Computed values

Within DFT (PBEsol), La₈N₄S₃Se₃ (space group Pm) is found to have a mean electron effective mass of 0.85 m_e.

Within optB88-vdW, HfTi3O8 (space group Cmmm) (+3% biaxial strain in the (100) plane, other dimensions held) (remark: doubtful) is found to have a mean electron effective mass of 1.14 m_e.